formula & space group & case & functional & remark & result \\
\hline
tetragonal LaSc2Ga3 & P4/mmm, No. 123 & -0.8% biaxial strain in the (001) plane & HISS & - & volume 21.0 Å³/atom \\
rhombohedral BaNi2Cd & R-3m, No. 166 & - & GGA-PBEsol & - & density of states within about 0.2 eV of the Fermi level 0.654 states/eV per atom; mean Fermi velocity 4.584 10⁵ m/s; shear modulus (Hill average) 22.85 GPa; Young's modulus (Hill average) 60.92 GPa; elastic constant C11 132.4 GPa; elastic constant C12 74.37 GPa \\
trigonal ordered Mg0.25Hg0.75S & P3m1, No. 156 & - & GGA-PBEsol & without LO-TO splitting & top optical phonon 338 cm-1 \\
tetragonal LiAlS2 (lithium aluminum disulfide) & P-4m2, No. 115 & - & PBEsol+D3(BJ) & - & mean electron mass 0.47 m_e \\
cubic ordered NbW0.5Mo0.5 & Fm-3m, No. 225 & - & GGA-PBEsol & - & volume 16.4 Å³/atom \\
monoclinic Cd2Hg2ZnSe5 & Cm, No. 8 & - & r²SCAN & - & hole mass (harmonic mean over directions) 0.118 m_e \\
Ta2NbNi & P4/mmm & - & GGA-PBEsol & - & bulk modulus 206 GPa \\
tetragonal CuNi4Zn5 & P4/mmm, No. 123 & - & r²SCAN & - & volume 11.7 Å³/atom \\
Fr2Tl2I3Br & Pm & +2% uniaxial strain along [001] & HSE & - & lowest optical phonon at the zone centre (negative if imaginary) 12.55 cm⁻¹ \\
tetragonal Ti2Ge & I4/mmm, No. 139 & - & GGA-PBEsol & - & volume 15.5 Å³/atom \\
In5PSb4 & R3m & - & GGA-PBEsol & - & bulk modulus 46 GPa \\
tetragonal Co2NiAl & P4/mmm, No. 123 & at 3 GPa & r2SCAN+SOC & - & density of states within about 0.2 eV of the Fermi level 0.645 states/eV per atom; largest spin moment on one atom 1.633 μB; largest orbital moment on one atom, in size 0.066 μB \\
orthorhombic RhCu3 & Pmm2, No. 25 & - & GGA-PBEsol & doubtful & mean Fermi velocity 3.509 10⁵ m/s \\
orthorhombic Hf2TiRu3Fe3Si3 & Imm2, No. 44 & - & optB86b-vdW & doubtful: the gap is so narrow that the bands may be inverted & mean electron mass 0.94 m_e \\
rhombohedral Sc2Cu2C & R-3m, No. 166 & - & PET-OMat-S (machine-learned potential) & - & bulk modulus 89 GPa \\
tetragonal CrMn2Ni & P4/mmm, No. 123 & -0.75% uniaxial strain along [100] & optB88-vdW & doubtful & density of states within about 0.2 eV of the Fermi level 0.971 states/eV per atom; mean Fermi velocity 2.220 10⁵ m/s; spin polarisation near the Fermi level -18.16 %; largest spin moment on one atom 3.095 μB \\
Zr2CSb & P63/mmc & - & MACE-MPA-0 (machine-learned potential) & without LO-TO splitting & top optical phonon 447 cm-1 \\
orthorhombic Al4N3P & Pmm2, No. 25 & - & GGA-PBEsol & - & volume 12.4 Å³/atom \\
rhombohedral Be2Mg2SeTe3 & R3m, No. 160 & - & GGA-PBEsol & - & volume 25.7 Å³/atom \\
Pt2B & P63/mmc & +2.25% biaxial strain in the (0001) plane, other dimensions held & r²SCAN & - & mean distance to the nearest neighbour 2.207 Å; shortest distance from B to its first shell of neighbours 2.207 Å; longest distance from B to its first shell of neighbours 2.207 Å \\
hexagonal Zn4InGaO7 & P63/mmc, No. 194 & - & GGA-PBEsol & - & calculated smallest direct gap 0.981 eV \\
tetragonal ordered CdSe0.2Te0.8 & I-4m2, No. 119 & - & r²SCAN & - & lowest optical phonon at the zone centre (negative if imaginary) 29.83 cm⁻¹; mean lattice thermal conductivity at 300 K 4.181 W/(m K); lattice thermal conductivity across the c axis at 300 K 4.457 W/(m K); mean lattice thermal conductivity at 300 K with a single isotope of each element 4.226 W/(m K) \\
tetragonal MgLa2YN & P4/mmm, No. 123 & - & SevenNet-l3i5 (machine-learned potential) & - & volume 25.7 Å³/atom \\
tetragonal CdGa2SnAs4 & I-42m, No. 121 & - & PET-MAD-S 1.6 (machine-learned potential) & - & energy of formation -0.30 eV/atom \\